Calculated properties

rev-vdW-DF2 gives atomic N adsorbed on Ir(111) precovered with 3.1 acac per nm² (1.61 nm² cell, acac: acetylacetonate) (remark: this method missed its lab check on clean surfaces; the layer rearranges into a lower form than its reference; the search may have missed a lower arrangement of the layer; the clean surface's cell may differ in width) an adsorption energy penalty vs. the clean surface (positive = weaker binding) of 0.28 eV.
rev-vdW-DF2 gives SiHCl$_{3}$ adsorbed on Si-terminated CoSi$_{2}$(111) precovered with 5.4 Co per nm² (slab area 1.12 × 10⁻¹⁴ cm² per cell) (remark: this method missed its lab check on clean surfaces; it may split as it lands; it binds differently on the clean surface) an adsorption energy penalty vs. the clean surface (positive = weaker binding) of -0.60 eV.
r2SCAN+rVV10//rev-vdW-DF2 gives SiH$_{3}$CH$_{3}$ on the Si-terminated tetragonal WSi$_{2}$(112) surface at an initial W coverage of 18.5 atoms/nm² (slab area 1.24 × 10⁻¹⁴ cm² per cell) (remark: the same calculation in rev-vdW-DF2 missed its lab check on clean surfaces; an adsorbed state may be short-lived; it may split as it lands; the layer is metastable; it binds differently on the clean surface) an adsorption energy penalty vs. the clean surface (positive = weaker binding) of -2.85 eV.
rev-vdW-DF2 predicts that N$_{2}$H$_{4}$ on Cp-precovered Rh(211) (1.7 Cp/nm²) (slab area 1.78 × 10⁻¹⁴ cm² per cell) (remark: this method missed its lab check on clean surfaces; the search may have missed a lower arrangement of the layer; the clean surface's cell may differ in width) has an adsorption energy penalty vs. the clean surface (positive = weaker binding) of 0.32 eV.
RPBE//rev-vdW-DF2 gives MoO2Cl2 adsorbed on Si-terminated Mo3Si(110) precovered with 17.7 Si per nm² (1.35 nm² cell) (remark: the same calculation in rev-vdW-DF2 missed its lab check on clean surfaces; the surface itself rearranges; the layer rearranges into a higher form than its reference, and a lower one may exist; an adsorbed state may be short-lived; it may split as it lands; the search may have missed a lower arrangement of the layer) an adsorption energy penalty vs. the clean surface (positive = weaker binding) of -0.07 eV.
r2SCAN+rVV10//rev-vdW-DF2 gives the H$_{2}$/CoSi(100) adsorption system (Co/Si-terminated, precovered with 13.7 Si atoms nm⁻²) (slab area 1.17 × 10⁻¹⁴ cm² per cell) (remark: the same calculation in rev-vdW-DF2 missed its lab check on clean surfaces; the slab's lower magnetic state isn't used; it binds differently on the clean surface) an adsorption energy penalty vs. the clean surface (positive = weaker binding) of 0.78 eV.
rev-vdW-DF2 predicts that CH$_{2}$CH$_{2}$I adsorbed on Mo(110) already carrying 10.7 CO adsorbates per square nanometre (slab area 1.12 × 10⁻¹⁴ cm² per cell) (remark: this method missed its lab check on clean surfaces; an adsorbed state may be short-lived) has an adsorption energy penalty vs. the clean surface (positive = weaker binding) of 1.26 eV.
rev-vdW-DF2 predicts that Cu(P(CH3)3)(acac) adsorbed on Al-terminated θ-CuAl2(001) precovered with 5.5 CH3 per nm² (1.83 nm² cell, acac: acetylacetonate) (remark: this method missed its lab check on clean surfaces; the surface itself rearranges; the layer rearranges into a higher form than its reference, and a lower one may exist; it may split as it lands; a bond is so stretched that an adsorbate may be little more than its pieces; the clean surface was searched harder than the layer) has an adsorption energy penalty vs. the clean surface (positive = weaker binding) of 0.84 eV.
rev-vdW-DF2 gives Ni(CO)4 adsorbed on Al/Ni-terminated NiAl(110) precovered with 3.2 CH3 per nm² (0.94 nm² cell) (remark: this method missed its lab check on clean surfaces; it may split as it lands) an adsorption energy penalty vs. the clean surface (positive = weaker binding) of -0.12 eV.
optB88-vdW//rev-vdW-DF2 gives the Al(CH$_{3}$)$_{2}$Cl adsorbate on the Al$_{3}$Sc(111) slab with mixed Al–Sc termination and a pre-existing I adlayer of 5.2 atoms/nm² (slab area 1.16 × 10⁻¹⁴ cm² per cell) (remark: the same calculation in rev-vdW-DF2 missed its lab check on clean surfaces; the layer rearranges into a higher form than its reference, and a lower one may exist; an adsorbed state may be short-lived) an adsorption energy penalty vs. the clean surface (positive = weaker binding) of 0.46 eV.
optB88-vdW//rev-vdW-DF2 predicts that NiCp2 adsorbed on Ni/Si-terminated NiSi(111) precovered with 7.8 Ni per nm² (slab area 1.54 × 10⁻¹⁴ cm² per cell) (remark: the same calculation in rev-vdW-DF2 missed its lab check on clean surfaces; an adsorbate's ring lies on the surface, and has nearly left its metal; it binds differently on the clean surface) has an adsorption energy penalty vs. the clean surface (positive = weaker binding) of -1.32 eV.
r2SCAN+rVV10//rev-vdW-DF2 predicts that NH$_{2}$NH on the methylcyclopentadienyl-modified Ru(0001) slab (initial MeCp surface density 1.9 per nm²) (slab area 1.59 × 10⁻¹⁴ cm² per cell) (remark: the same calculation in rev-vdW-DF2 missed its lab check on clean surfaces; the clean surface's cell may differ in width) has an adsorption energy penalty vs. the clean surface (positive = weaker binding) of 0.40 eV.
rev-vdW-DF2 gives Al(C2H5)3 adsorbed on Al-terminated RuAl(100) precovered with 2.5 Me-amd per nm² (1.61 nm² cell, Me-amd: N,N'-dimethylacetamidinate) (remark: this method missed its lab check on clean surfaces; the clean surface's cell may differ in width) an adsorption energy penalty vs. the clean surface (positive = weaker binding) of 0.71 eV.
optB88-vdW//rev-vdW-DF2 gives MoF$_{6}$ on tetragonal MoSi$_{2}$(112), Si-terminated, precovered with N(CH$_{3}$)$_{2}$ (3.2 nm⁻²) (slab area 1.24 × 10⁻¹⁴ cm² per cell) (remark: the same calculation in rev-vdW-DF2 missed its lab check on clean surfaces; a ligand has nearly left the adsorbed molecule) an adsorption energy penalty vs. the clean surface (positive = weaker binding) of -0.17 eV.
RPBE//rev-vdW-DF2 predicts that TiBr4 adsorbed on Al-terminated γ-TiAl(110) precovered with 8.8 CH3 per nm² (slab area 1.37 × 10⁻¹⁴ cm² per cell) (remark: the same calculation in rev-vdW-DF2 missed its lab check on clean surfaces; the surface itself rearranges; the layer rearranges into a lower form than its reference; the search may have missed a lower arrangement of the layer; may include a further rebuilding of the surface; the layer is metastable; it binds differently on the clean surface) has an adsorption energy penalty vs. the clean surface (positive = weaker binding) of 1.51 eV.
rev-vdW-DF2 predicts that SiH$_{2}$I$_{2}$ adsorbed on Si-terminated PtSi(011) (axes b < a < c) carrying 5.1 preadsorbed F per nm² (slab area 1.58 × 10⁻¹⁴ cm² per cell) (remark: this method missed its lab check on clean surfaces; it may split as it lands; it binds differently on the clean surface) has an adsorption energy penalty vs. the clean surface (positive = weaker binding) of 0.13 eV.